First-principles data

r2SCAN+D3(BJ)-ATM predicts that a sheet of La2GeI2 in R-3m, no. 166 (1 layer) has a valence band maximum below the vacuum level of 5.1 eV.
sX-LDA gives the (11-20) face of CsHSe in R3m, no. 160 (16.8 Å film) a valence band maximum below the vacuum level of 4.9 eV.
AM05 gives the (110) face of Ta2Ca2O7 in C2/m, no. 12 (16.3 Å film) a valence band maximum below the vacuum level of 6.2 eV.
DFT (PBEsol) predicts that the (11-20) surface of FrZnBi in P-6m2 (4.7 Å film) has a valence band maximum below the vacuum level of 3.3 eV.
DFT (LDA) gives the (100) face of ZnNa2PH in P2_1/m, no. 11 (17.9 Å film) a valence band maximum below the vacuum level of 2.2 eV.
DFT (LDA) gives the (100) face of AlIn2PAs2 in I-4m2, no. 119 (4.2 Å film) a valence band maximum below the vacuum level of 5.4 eV.
MS-B86bl gives the (11-20) surface of La2PdNiSb2 in P-6m2 (9.0 Å film) a valence band maximum below the vacuum level of 3.7 eV.
HISS predicts that the (010) surface of Ca2LaTaO6 in C2/m (11.7 Å film) has a valence band maximum below the vacuum level of 6.8 eV.
HISS+SOC predicts that the (100) surface of Li4CuNBr2 in Immm (5.5 Å film) has a valence band maximum below the vacuum level of 3.8 eV.
DFT (LDA) gives the (110) face of Sc2Sr2O5 in C2/m, no. 12 (7.7 Å film) a valence band maximum below the vacuum level of 4.3 eV.
HSE03 predicts that the (110) face of cubic ZrCaF6 in Fm-3m, no. 225 (12.0 Å film) has a valence band maximum below the vacuum level of 10.1 eV.
HSEsol gives a neutral tin-site vacancy in a sheet of SnPdSe4 (36-atom cell) a valence band maximum below the vacuum level of 5.8 eV.